N on Si's site near the interface of pseudomorphic Si0.75Ge0.25 on Si(001), 3.1 Å into the Si0.75Ge0.25 from interface 1, site bonded to 4 Si; HSE06 hybrid DFT (remark: one site in one model; this method missed its lab check); vertical charge transition level above the Si0.75Ge0.25 VBM (charge 0 → -1) 0.79 eV; E_relax after vertical transition (0 → -1) 0.20 eV; vertical charge transition level above the Si0.75Ge0.25 VBM (charge -1 → 0) 0.29 eV; E_relax after vertical transition (-1 → 0) 0.30 eV; total mass-weighted displacement, 0/-1 2.3 amu^½ Å